First-principles data

chromium diphosphide (CrP₂) (C2/m) was studied in r2SCAN, where its chromium 3d occupation number per atom equals 5.5, its barycentre of the filled part of the Cr 3d band referenced to the Fermi energy equals -2.72 eV, its phosphorus 3p occupation number per atom equals 3.3 and its barycentre of the filled part of the P 3p band referenced to the Fermi energy equals -5.05 eV. La₂SbS₅ (Pbam) was studied in r2SCAN, where its C44 equals 52.2 GPa, its C55 equals 52.3 GPa and its C66 equals 27.2 GPa.